Simulation summary

Within ωB97X-D3(BJ), gaseous GaCl3(thf) (name: trichloro(tetrahydrofuran)gallium) is found to have a Hirshfeld atomic charge of Ga of 0.42 e, a minimum Hirshfeld atomic charge q(Cl) of -0.25 e, a maximum Hirshfeld atomic charge q_max(Cl) of -0.24 e and a Hirshfeld charge on the tetrahydrofuran ligand of 0.30 e.